DFT results

At the HSE06 on r2SCAN geometries level, an O atom (bonded to 3 Ga at 1.85 to 1.95 Å) in non-crystalline Ga-Zn oxide of metal composition Ga:Zn = 2:1 (pristine structure from quench run 5) (remark: such values missed their lab check; a learned potential made the glass) shows a ¹⁷O quadrupolar coupling constant C_Q of 6.11 MHz.
At the HSE06 on r2SCAN geometries level, an O atom (bonded to 3 In and 1 Zn; 2.92 Å from the defect) at an O vacancy with one H 3.9 Å away (charge -1; as H on metal; the missing O was bonded to 1 In, 2 Ga and 1 Zn; the metals nearest to the vacant site are Ga at 1.8 Å, In at 2.0 Å, In at 2.2 Å, Zn at 2.5 Å and In at 3.2 Å) in amorphous In-Ga-Zn-O (In:Ga:Zn = 1:2:1) (remark: such values missed their lab check; a learned potential made the glass; the structure isn't a minimum in HSE06; metals trap two of the electrons, and in HSE06 such forms are almost never as stable as charge +1) shows a ¹⁷O quadrupolar coupling constant C_Q of -3.73 MHz.
According to LAK on r2SCAN geometries, an O atom (bonded to 1 Ga and 3 Zn; 2.69 Å from the defect) at an O vacancy (charge 0; the missing O was bonded to 1 In, 1 Ga and 2 Zn; nearest metals In at 1.7 Å, Zn at 1.9 Å, Zn at 2.2 Å, Ga at 2.6 Å and In at 3.6 Å) in amorphous In-Ga-Zn-O (In:Ga:Zn = 3:2:1) (remark: such values missed their lab check; a learned potential made the glass; includes a lasting rearrangement of the glass) has a ¹⁷O quadrupolar coupling constant C_Q of -2.62 MHz.
At the HSE06 on r2SCAN geometries level, an O atom (bonded to 1 In, 1 Ga and 2 Zn at 1.94 to 2.28 Å) in amorphous In-Ga-Zn-O (In:Ga:Zn = 3:1:1) (pristine structure from quench run 7) (remark: such values missed their lab check; a learned potential made the glass) shows a ¹⁷O quadrupolar coupling constant C_Q of -2.54 MHz.
At the HSE06 on r2SCAN geometries level, an O atom (bonded to 3 Ga; 2.68 Å from the defect) at interstitial H (charge -1; as a hydroxyl; nearest metals Ga at 2.4 Å, Ga at 2.5 Å, Ga at 2.5 Å, Ga at 2.7 Å and Ga at 2.8 Å) in non-crystalline In-Ga oxide of metal composition In:Ga = 1:5 (remark: such values missed their lab check; a learned potential made the glass; metals trap two of the electrons, and in HSE06 such forms are almost never as stable as charge +1) shows a ¹⁷O quadrupolar coupling constant C_Q of 6.71 MHz.
According to HSE06 on r2SCAN geometries, an O atom (bonded to 2 Ga and 1 Zn at 1.82 to 2.05 Å) in non-crystalline Ga-Zn oxide of metal composition Ga:Zn = 1:5 (pristine structure from quench run 4) (remark: such values missed their lab check; a learned potential made the glass) has a ¹⁷O quadrupolar coupling constant C_Q of 5.48 MHz.
At the LAK on r2SCAN geometries level, an O atom (bonded to 1 In and 3 Zn; 3.27 Å from the defect) at an O vacancy (charge +2; the missing O was bonded to 1 In and 3 Zn; nearest metals Zn at 2.2 Å, In at 2.3 Å, Zn at 2.3 Å, Zn at 2.9 Å and Zn at 3.7 Å) in amorphous In-Ga-Zn-O (In:Ga:Zn = 5:1:6) (remark: such values missed their lab check; a learned potential made the glass; includes a lasting rearrangement of the glass) shows a ¹⁷O quadrupolar coupling constant C_Q of -2.20 MHz.
At the HSE06 on r2SCAN geometries level, an O atom (bonded to 1 In and 2 Ga; 3.28 Å from the defect) at an O vacancy holding one H (charge -1; as H on metal; the missing O was bonded to 3 Ga; nearest metals Ga at 1.6 Å, Ga at 2.1 Å, Ga at 2.9 Å, In at 3.1 Å and In at 3.4 Å) in non-crystalline In-Ga oxide of metal composition In:Ga = 1:2 (remark: such values missed their lab check; a learned potential made the glass; metals trap two of the electrons, and in HSE06 such forms are almost never as stable as charge +1; includes a lasting rearrangement of the glass) shows a ¹⁷O quadrupolar coupling constant C_Q of 4.26 MHz.
At the r2SCAN meta-GGA level, an O atom (bonded to 3 Ga; 3.58 Å from the defect) at interstitial H (charge +1; as a hydroxyl; nearest metals Ga at 2.5 Å, Ga at 2.6 Å, Ga at 2.6 Å, Ga at 2.7 Å and Ga at 3.3 Å) in non-crystalline Ga-Zn oxide of metal composition Ga:Zn = 5:1 (remark: such values missed their lab check; a learned potential made the glass; includes a lasting rearrangement of the glass) shows a ¹⁷O quadrupolar coupling constant C_Q of 4.91 MHz and a η (EFG) of 0.45.
At the r2SCAN meta-GGA level, an O atom (bonded to 2 In and 1 Zn; 3.59 Å from the defect) at an O vacancy with one H 2.5 Å away (charge -1; as H on metal; the missing O was bonded to 2 In and 2 Zn; the metals nearest to the vacant site are In at 1.7 Å, Zn at 1.8 Å, In at 2.1 Å, Zn at 2.3 Å and Ga at 3.4 Å) in reduced-density amorphous InGaZnO4 (ρ = 5.24 g cm⁻³) (remark: such values missed their lab check; a learned potential made the glass; it may ionize in a larger cell; metals trap two of the electrons, and in HSE06 such forms are almost never as stable as charge +1) shows a ¹⁷O quadrupolar coupling constant C_Q of 4.80 MHz and a η (EFG) of 0.49.
At the HSE06 on r2SCAN geometries level, an O atom (bonded to 1 In and 2 Ga at 1.85 to 2.19 Å) in amorphous In-Ga-Zn-O (In:Ga:Zn = 2:3:1) (pristine structure from quench run 3) (remark: such values missed their lab check; a learned potential made the glass) shows a ¹⁷O quadrupolar coupling constant C_Q of 5.99 MHz.
At the r2SCAN meta-GGA level, an O atom (bonded to 3 In at 2.13 to 2.17 Å) in non-crystalline In-Zn oxide of metal composition In:Zn = 5:1 (pristine structure from quench run 6) (remark: such values missed their lab check; a learned potential made the glass) shows a ¹⁷O quadrupolar coupling constant C_Q of 3.07 MHz and a η (EFG) of 0.42.
According to r2SCAN meta-GGA, an O atom (bonded to 3 Ga at 1.84 to 1.92 Å) in non-crystalline Ga-Zn oxide of metal composition Ga:Zn = 1:2 (pristine structure from quench run 7) (remark: such values missed their lab check; a learned potential made the glass) has a ¹⁷O quadrupolar coupling constant C_Q of 5.73 MHz and a η (EFG) of 0.48.
At the HSE06 on r2SCAN geometries level, an O atom (bonded to 2 Ga and 1 Zn; 3.16 Å from the defect) at interstitial H (charge +1; as a hydroxyl; nearest metals Ga at 2.4 Å, Zn at 2.4 Å, Ga at 2.7 Å, Ga at 2.7 Å and Zn at 2.9 Å) in amorphous Ga-Zn oxide (Ga:Zn = 1:1) (remark: such values missed their lab check; a learned potential made the glass; includes a lasting rearrangement of the glass) shows a ¹⁷O quadrupolar coupling constant C_Q of 4.37 MHz.
According to HSE06 on r2SCAN geometries, an O atom (bonded to 2 In and 1 Ga at 1.86 to 2.11 Å) in non-crystalline In-Ga oxide of metal composition In:Ga = 1:1 (pristine structure from quench run 6) (remark: such values missed their lab check; a learned potential made the glass) has a ¹⁷O quadrupolar coupling constant C_Q of 4.70 MHz.
At the HSE06 on r2SCAN geometries level, an O atom (bonded to 2 In and 2 Zn; 2.97 Å from the defect) at interstitial H (charge -1; as H on metal; nearest metals Zn at 1.6 Å, Zn at 1.7 Å, In at 2.9 Å, In at 3.3 Å and Zn at 3.6 Å) in amorphous In-Zn oxide (In:Zn = 2:1) (remark: such values missed their lab check; a learned potential made the glass; usually not the lowest form at this charge; includes a lasting rearrangement of the glass) shows a ¹⁷O quadrupolar coupling constant C_Q of 1.85 MHz.
At the LAK on r2SCAN geometries level, an O atom (neighbours Zn at 2.10 Å (which has 4 O), In at 2.19 Å (5 O), Zn at 2.21 Å (5 O), In at 2.30 Å (6 O); 2.35 Å from the defect) at an O vacancy (charge +2; the missing O was bonded to 2 In and 2 Zn; nearest metals Zn at 2.1 Å, In at 2.3 Å, Zn at 2.5 Å, In at 3.0 Å and In at 3.6 Å) in amorphous In-Zn oxide (In:Zn = 1:1) (remark: such values missed their lab check; a learned potential made the glass; includes a lasting rearrangement of the glass) shows a ¹⁷O quadrupolar coupling constant C_Q of 2.39 MHz and a η (EFG) of 0.58.
According to r2SCAN meta-GGA, an O atom (bonded to 2 In and 2 Zn at 2.03 to 2.20 Å) in amorphous In-Ga-Zn-O (In:Ga:Zn = 2:1:3) (pristine structure from quench run 6) (remark: such values missed their lab check; a learned potential made the glass) has a ¹⁷O quadrupolar coupling constant C_Q of 2.93 MHz and a η (EFG) of 0.15.
According to r2SCAN meta-GGA, an O atom (bonded to 3 In and 1 Ga; to 2 In and 1 Ga without the defect; 3.01 Å from the defect) at interstitial H (charge +1; as a hydroxyl; nearest metals Ga at 2.5 Å, In at 2.7 Å, In at 2.8 Å, Ga at 3.1 Å and In at 3.1 Å) in non-crystalline In-Ga oxide of metal composition In:Ga = 2:1 (remark: such values missed their lab check; a learned potential made the glass; includes a lasting rearrangement of the glass) has a ¹⁷O quadrupolar coupling constant C_Q of 2.72 MHz and a η (EFG) of 0.75.
According to r2SCAN meta-GGA, an O atom (bonded to 3 Ga; 3.49 Å from the defect) at an O vacancy holding two H (charge 0; as two H on metals; the missing O was bonded to 3 Ga; nearest metals Ga at 1.8 Å, Ga at 1.9 Å, Ga at 2.0 Å, Ga at 2.8 Å and Ga at 3.2 Å) in amorphous Ga2O3 (a-Ga2O3) (remark: such values missed their lab check; a learned potential made the glass) has a ¹⁷O quadrupolar coupling constant C_Q of 7.34 MHz and a η (EFG) of 0.33.
According to LAK on r2SCAN geometries, an O atom (bonded to 2 Ga and 2 Zn; 3.41 Å from the defect) at an O vacancy holding one H (charge +1; as H on metal; the missing O was bonded to 1 In and 3 Zn; nearest metals Zn at 1.9 Å, Zn at 2.3 Å, Zn at 2.5 Å, In at 2.8 Å and Zn at 3.8 Å) in amorphous In-Ga-Zn-O (In:Ga:Zn = 2:1:2) (remark: such values missed their lab check; a learned potential made the glass) has a ¹⁷O quadrupolar coupling constant C_Q of 3.57 MHz.
According to r2SCAN meta-GGA, an O atom (bonded to 3 In at 2.07 to 2.10 Å) in amorphous In-Ga-Zn-O (In:Ga:Zn = 10:1:1) (pristine structure from quench run 5) (remark: such values missed their lab check; a learned potential made the glass) has a ¹⁷O quadrupolar coupling constant C_Q of 5.57 MHz and a η (EFG) of 0.14.
At the HSE06 on r2SCAN geometries level, an O atom (bonded to 1 Ga and 3 Zn; 3.18 Å from the defect) at an O vacancy holding one H (charge -1; as H on metal; the missing O was bonded to 1 Ga and 3 Zn; nearest metals Zn at 1.9 Å, Zn at 2.0 Å, Ga at 2.1 Å, Zn at 2.7 Å and Ga at 2.8 Å) in amorphous In-Ga-Zn oxide (In:Ga:Zn = 1:3:6) (remark: such values missed their lab check; a learned potential made the glass; metals trap two of the electrons, and in HSE06 such forms are almost never as stable as charge +1; the sign means little, as η is near 1) shows a ¹⁷O quadrupolar coupling constant C_Q of 2.73 MHz.
At the LAK on r2SCAN geometries level, an O atom (bonded to 2 Ga and 1 Zn; 2.76 Å from the defect) at an O vacancy with one H 3.1 Å away (charge -1; as H on metal; the missing O was bonded to 3 Ga; the metals nearest to the vacant site are Ga at 1.6 Å, Ga at 2.3 Å, Ga at 2.6 Å, Ga at 3.0 Å and Zn at 3.2 Å) in amorphous In-Ga-Zn oxide (In:Ga:Zn = 1:4:1) (remark: such values missed their lab check; a learned potential made the glass; it may ionize in a larger cell; metals trap two of the electrons, and in HSE06 such forms are almost never as stable as charge +1; includes a lasting rearrangement of the glass) shows a ¹⁷O quadrupolar coupling constant C_Q of -5.37 MHz.